## brownmillerite-type Sr₂In₂O₅, point defect Na_Sr
r2SCAN, against HSE06's band edges results
depth of the defect's deepest level from the nearer band edge: 0.35 eV
acceptor energy level EA measured from the top of the valence band: 0.35 eV
classical capture barrier height in the configuration coordinate diagram: 0.40 eV
acceptor-related emission peak energy: 1.14 eV

## triclinic Pr₃Re₂O₉ (space group P-1)
r²SCAN results
B0: 151 GPa

## tetragonal Ga₄SnSb₂Se (space group I-42m)
a search for surface states (r2SCAN+rVV10) results
remark: may differ on a face or cut of like energy; a narrow gap among heavy atoms, without spin-orbit coupling
calculated extent of unoccupied surface states into the band gap: 0.00 eV
calculated extent of occupied surface states into the band gap: 0.00 eV
calculated total extent of surface states into the band gap: 0.00 eV

## rhombohedral Co₄Pd₃(0001) (space group R-3m), NM calculation
r²SCAN results
workfunction: 4.9 eV